{"compound": "zinc-blende GeSi", "space_group": "F-43m", "system": "Au on Si's site, ordered model, charge +1", "method": "HSE06", "remark": "rough, as its electronic state depends on the k-points; rough, as an atom is too loosely held to be harmonic; the force constants are rough", "spring constant along the Au–Ge axis for each of the 4 nearest Ge atoms [eV/Å²]": 4.9}